First-principles data

Crystal & Space group & Case & Theory & Remark & Result \\
\hline
PbGe2Si5 & P3m1 & - & DFT-PBEsol & without LO-TO splitting & maximum zone-center phonon frequency (no LO-TO splitting) 461 1/cm \\
Pt$_{3}$SeS$_{5}$ & No. 146 & - & HSE06+D3(BJ) & doubtful: it relaxed to a cell whose proportions differ from the given one's by over 8% & enthalpy of formation -0.53 eV per atom \\
Hg3ZnSTe3 & R3m & - & MACE-MPA-0 (machine-learned potential) & - & atomic volume 32.8 Å³ per atom \\
monoclinic Y4BNS2 & P2/m & - & DFT (LDA) & - & electronic density of states near the Fermi level (within about 0.2 eV) 0.214 states/eV per atom \\
ordered SbSeBr$_{0.25}$Cl$_{0.75}$ & No. 156 & - & HSE06+D3 & - & ω$_{max}$(Γ) of the simulation cell 228.8 1/cm; mixing enthalpy with respect to P3m1 SbSeCl and P3m1 SbSeBr 0.446 meV/atom \\
ordered In$_{0.5}$Al$_{0.5}$As$_{0.5}$Sb$_{0.5}$ & No. 25 & under an applied pressure of 2 GPa & DFT (LDA) & - & theoretical band-gap energy 0.21 eV \\
SrMgBr$_{2}$ & No. 166 & - & DFT-HSE06 & without LO-TO splitting & maximum zone-center phonon frequency (no LO-TO splitting) 162 1/cm \\
AgZnGaAl2 & I4mm & - & DFT-r2SCAN & - & D$_{calc}$ 5.352 g/cm³; mean nearest-neighbour distance 2.574 Å; cell length a 3.941 Å; unit-cell parameter c 11.87 Å; average distance from the Ag site to its 16 nearest neighbors 3.271 Å \\
NbRhBi & No. 216 & - & DFT-r2SCAN & doubtful & magnetic moment per atom 0.33 μB per atom \\
LaZr$_{2}$Ir$_{2}$ & No. 139 & under an applied pressure of 2 GPa & mBEEF & - & atomic volume 22.0 Å³ per atom \\
Sb3AsNb4O16 & P1 & - & r2SCAN50+SOC & doubtful: the cell isn't fully relaxed & theoretical smallest direct gap 6.348 eV \\
YScSe$_{2}$O$_{6}$F$_{2}$ & No. 6 & - & DFT-PBEsol & - & electron band mass 2.40 m0 \\
Cs$_{2}$SnCl$_{4}$IBr & No. 107 & - & PET-OMAD-S (machine-learned potential) & - & bulk modulus K 11 GPa \\
Sc$_{2}$HfGa & No. 123 & - & DFT-r2SCAN & - & bulk resistivity at room temperature 45.9 uOhm cm \\
K$_{2}$AuAs & No. 63 & - & PET-OMAD-S+D3(BJ) (machine-learned potential) & - & Voigt–Reuss–Hill shear modulus 15.08 GPa; Young's modulus (Voigt–Reuss–Hill average) 38.27 GPa; polycrystalline Poisson's ratio ν (Hill average) 0.269; polycrystalline P-wave velocity 2.935 km s⁻¹; isotropic aggregate V$_{S}$ 1.649 km s⁻¹; Debye characteristic temperature from elastic data 183.9 K \\
Al$_{8}$As$_{3}$N$_{5}$ & No. 119 & - & PET-OMat-S (machine-learned potential) & - & atomic volume 14.7 Å³ per atom \\